With r²SCAN, we obtain for Tl2La2Ag4ThTe8 in C2/m a crystallographic density D_x of 7.03 g/cm^3, a signed distance to the hull of all other phases (positive above) of 3 meV per atom and a cohesive energy of 3.75 eV/atom.
Calculations on LiCuS in F-43m, #216 with r²SCAN yield a net spin moment of 0.00 Bohr magnetons per atom.